Calculated properties

| Crystal | Symmetry | Case | Functional | Remark | Surface energy γ [J/m^2] |
|---|---|---|---|---|---|
| Al7BIn8O32Zn8 (101) surface | Fmm2 | - | r2SCAN meta-GGA | - | 1.06 |
| Si6O11(C4H10N2)(OH)2 (001) surface | C2/c | - | r2SCAN meta-GGA | - | 0.18 |
| CuRbTe2 (101) surface | P4/nmm | - | r²SCAN+rVV10 | - | 0.39 |
| CaSn3Te4 | R-3m | (01-18) surface | r²SCAN+rVV10 | - | 0.33 |
| Rb3Bi2I6Br3 | P-3m1 | (01-11) surface | r²SCAN+rVV10 | perhaps lowered by a distortion | 0.16 |
| Ag3Ba4In (111) surface | Pmm2 | - | r2SCAN meta-GGA | - | 0.44 |
| KN2W (301) surface | I-42d | - | r²SCAN+rVV10 | - | 0.69 |
| HgMgTe2 (01-15) surface | R3m | - | r2SCAN meta-GGA | may be polar | 0.33 |